ZrSc2Ir6Co3 (C2/m)
functional: DFT (PBEsol)
enthalpy of mixing ΔH_mix from the P4/mmm end members ZrIr2Co and ScIr2Co: 4.118 meV/atom
Poisson's ratio (Hill): 0.291
longitudinal wave speed cL in a polycrystal: 5.208 km s⁻¹
polycrystalline transverse sound velocity: 2.826 km s⁻¹
Debye temperature (elastic): 388.8 K